Simulation summary

Crystal; Symmetry; Method; Cell volume per atom [Å^3/atom]
Cu2GeTe3; Cm; SevenNet-0 (machine-learned potential); 27.5